{"compound": "anatase TiO2 with 1 Mg for Ti and 1 interstitial Mg in 16 formula units", "system": "lowest arrangement found, stress-free, space group Pmm2, the ideal anatase cell's axes a ≤ b", "method": "DFT (PBEsol)", "remark": "the same calculation in r2SCAN+rVV10 missed its lab check; the cell is polar, so this may be a frozen ferroelectric's response", "soft-mode wavenumber along a [cm^-1]": 44, "frequency of the soft mode polarized along b [cm^-1]": 165, "soft-mode frequency (E ∥ c) [cm^-1]": 332, "ratio of the soft-mode dielectric strength to the ionic permittivity along a": 0.54, "b-axis soft-mode contribution normalized to the b-axis ionic dielectric constant": 0.21, "fraction of the c-axis ionic permittivity due to the soft mode": 0.64}
{"compound": "rutile TiO2", "system": "(100) film at +0.5% biaxial strain, space group C2, the ideal rutile cell's axes", "method": "DFT (PBEsol)", "remark": "the same calculation in r2SCAN+rVV10 missed its lab check; its symmetry isn't settled; r2SCAN+rVV10 missed a lab check of how strain shifts anatase's soft mode; undoped rutile TiO2 comes out much too soft", "soft-mode wavenumber along a [cm^-1]": 114, "frequency of the soft mode polarized along b [cm^-1]": 84, "soft-mode frequency (E ∥ c) [cm^-1]": 62, "ratio of the soft-mode dielectric strength to the ionic permittivity along a": 0.82, "b-axis soft-mode contribution normalized to the b-axis ionic dielectric constant": 0.16, "fraction of the c-axis ionic permittivity due to the soft mode": 0.98}
{"compound": "perovskite compound SrTiO3", "system": "(001) film at +3% biaxial strain, space group Ima2, pseudocubic axes a ≤ b", "method": "r²SCAN+rVV10", "remark": "this method missed its lab check; the cell is polar, so this may be a frozen ferroelectric's response; r2SCAN+rVV10 missed a lab check of how strain shifts anatase's soft mode; omits the quantum motion that keeps real SrTiO3 non-polar", "soft-mode wavenumber along a [cm^-1]": 67, "frequency of the soft mode polarized along b [cm^-1]": 67, "soft-mode frequency (E ∥ c) [cm^-1]": 150, "ratio of the soft-mode dielectric strength to the ionic permittivity along a": 0.20, "b-axis soft-mode contribution normalized to the b-axis ionic dielectric constant": 0.20, "fraction of the c-axis ionic permittivity due to the soft mode": 0.28}